* (11-20) ordered AgBr0.5I0.5 surface (space group R3m), 8.9 Å film: GGA-PBE (remark: doubtful: it includes the strain energy of another functional's geometry) surface energy γ 0.05 J/m²
* (100) RbLiS surface (space group P4/nmm), 6.5 Å film: GGA-PBEsol surface energy γ 0.43 J/m²
* (100) SrCu2Sb2 surface (space group P4/nmm), 4.5 Å film: GGA-PBEsol surface energy γ 0.64 J/m²
* (001) zirconium monogermanide surface (space group Pnma), 10.8 Å film: AM05 (remark: doubtful: it includes the strain energy of another functional's geometry) surface energy γ 1.54 J/m²
* (001) zinc tungstate surface (space group P2/c), 7.5 Å film: GGA-PBE surface energy γ 0.92 J/m²
* (11-20) InGaAlP3 surface (space group P3m1), 4.0 Å film: PBE+D3 (remark: doubtful: it includes the strain energy of another functional's geometry) surface energy γ 0.73 J/m²
* (11-20) TiNbC2 surface (space group R-3m), 7.7 Å film: GGA-PBEsol surface energy γ 3.68 J/m²
* (100) hafnium germanate surface (space group Cmmm), 9.8 Å film: optB88-vdW (remark: doubtful: it includes the strain energy of another functional's geometry) surface energy γ 1.23 J/m²
* (11-20) MnFeNi surface (space group P3m1), 6.1 Å film: MEAM (force field) surface energy γ 1.94 J/m²
* Mg5CdO6 (space group C2/m), (100) surface, 13.9 Å film: MACE-MPA-0+D3(BJ) (machine-learned potential) surface energy γ 2.57 J/m²
* (110) gallium antimonide surface, 6.5 Å film: PBEsol+D3(BJ) (remark: doubtful: it includes the strain energy of another functional's geometry) surface energy γ 0.85 J/m²
* (110) BSbO4 surface (space group I41/amd), 8.9 Å film: GGA-PBEsol surface energy γ 1.21 J/m²
* (100) PtNiSi2 surface (space group Pmn21), 6.9 Å film: LDA surface energy γ 1.96 J/m²
* (11-20) thallium bismuth telluride surface (space group R-3m), 11.2 Å film: revPBE (remark: doubtful: it includes the strain energy of another functional's geometry) surface energy γ 0.23 J/m²
* (110) rock salt silver chloride surface (space group Fm-3m), 21.2 Å film: GGA-PBEsol surface energy γ 0.38 J/m²
* (100) LaCuAl3 surface (space group I4mm), 4.3 Å film: GGA-PBE surface energy γ 1.25 J/m²
* (10-11) C4Si surface (space group R-3m), 4.8 Å film: non-SCC DFTB+LJ (tight binding) surface energy γ 1.68 J/m²
* (110) tin disulfide surface (space group I-42d), 5.7 Å film: RPBE+D3 (remark: doubtful: it includes the strain energy of another functional's geometry) surface energy γ 0.42 J/m²
* (001) lutetium tantalate surface (space group P2/c), 10.5 Å film: PET-OMat-S (machine-learned potential) surface energy γ 1.28 J/m²
* (110) L10 NiMn surface, 12.3 Å film: MACE-MPA-0 (machine-learned potential) surface energy γ 1.70 J/m²
* (110) HfNiSi surface (space group F-43m), 10.1 Å film: GGA-PBE (remark: doubtful: it includes the strain energy of another functional's geometry) surface energy γ 2.31 J/m²
* (010) SiGe2N4 surface (space group P21/m), 7.6 Å film: PBE+D3 (remark: doubtful: it includes the strain energy of another functional's geometry) surface energy γ 2.35 J/m²
* (111) cuprite copper(I) oxide surface, 7.4 Å film: PET-OMAD-S (machine-learned potential) surface energy γ 0.87 J/m²
* (100) MnVO4 surface (space group Cmmm), 12.6 Å film: PET-OMat-S (machine-learned potential) surface energy γ 0.76 J/m²
* Ti2CSn MAX phase (space group P63/mmc), (11-20) surface, 7.9 Å film: CHGNet 0.3.0 (machine-learned potential) surface energy γ 1.41 J/m²
* (010) ordered W0.6Mo0.4 surface (space group Fmmm), 9.0 Å film: PET-OMat-S (machine-learned potential) surface energy γ 3.04 J/m²
* (100) ordered Hf0.5Ti0.5GeSi surface (space group C2), 8.8 Å film: PET-OMat-S (machine-learned potential) surface energy γ 1.40 J/m²
* (100) ordered Ga0.8Al0.2P surface (space group I-4m2), 7.7 Å film: GGA-PBEsol surface energy γ 0.89 J/m²
* (110) cubic boron nitride surface, 7.6 Å film: RPBE (remark: doubtful: it includes the strain energy of another functional's geometry) surface energy γ 2.51 J/m²
* (11-20) ordered Mg0.5Zn0.5O surface (space group R-3m), 6.1 Å film: GGA-PBE surface energy γ 1.66 J/m²
* (0001) Nb3Te4 surface (space group P63/m), 5.5 Å film: MACE-MPA-0 (machine-learned potential) surface energy γ 0.62 J/m²
* (100) GaAl2P3 surface (space group Imm2), 3.9 Å film: r²SCAN (remark: doubtful: it includes the strain energy of another functional's geometry) surface energy γ 0.79 J/m²